## LaAuO (space group P4/nmm, no. 129)
DFT-HSE06 results
remark: without LO-TO splitting
highest zone-center phonon: 445 cm-1